First-principles data

According to GGA-PBEsol, TaTiRu₂ (P4/mmm) (+3% shear deformation between [110] and [001]) has a calculated band gap of 0.00 eV. According to revTPSS, In₂GaAs₃ (P3m1) has a volume of 26.7 Å³/atom. According to WC, cadmium dolomite (MgCdC₂O₆) (remark: doubtful) has an electron effective mass of 0.91 m_e. According to MS2, La₂NiAl₈ (P4/mmm) has a calculated band gap of 0.00 eV. According to PW91, D022 VNi₃ has a density of states within about 0.2 eV of the Fermi level of 0.705 states/eV per atom and a mean Fermi velocity of 2.620 10⁵ m/s. At the DFT-LDA level, HgPb (R3̄m) shows a calculated band gap of 0.00 eV. At the GGA-PBEsol level, SnSi₃O₈ (Fmm2) (lattice fixed to that of GeSi₃O₈) shows a calculated band gap of 3.40 eV. At the PBE+D4 level, CdI2-type MgI₂ shows an elastic constant C33 of 21.98 GPa, an elastic constant C44 of 5.67 GPa and a Poisson's ratio (Hill average) of 0.253.